DFT results

- Ba2LuBiO6 (R-3): r²SCAN (remark: without LO-TO splitting) ω_max(Γ) 687 cm-1
- Bi2S2Te (C2/m): r2SCAN+D3(BJ) (remark: without LO-TO splitting) ω_max(Γ) 244 cm-1
- NbRh3 (Pm-3m): HSE06 (remark: without LO-TO splitting) ω_max(Γ) 234 cm-1
- ZnInGaSe4 (I-4): PET-OMAD-S (machine-learned potential) (remark: without LO-TO splitting) ω_max(Γ) 254 cm-1
- BeZn4S4Te (R3m), under uniaxial strain of -3.6% in the [11-20] direction: PBEsol (remark: without LO-TO splitting) ω_max(Γ) 589 cm-1
- CaAgI5Br (P1), with the lattice vectors of SrAgI5Br: PBEsol (remark: without LO-TO splitting) ω_max(Γ) 162 cm-1
- KCa2InBr6 (R3): PBEsol (remark: without LO-TO splitting) ω_max(Γ) 199 cm-1
- C11b Cr2Al (I4/mmm), -1.6% biaxial strain in the (110) plane: MACE-MPA-0 (machine-learned potential) (remark: without LO-TO splitting) ω_max(Γ) 365 cm-1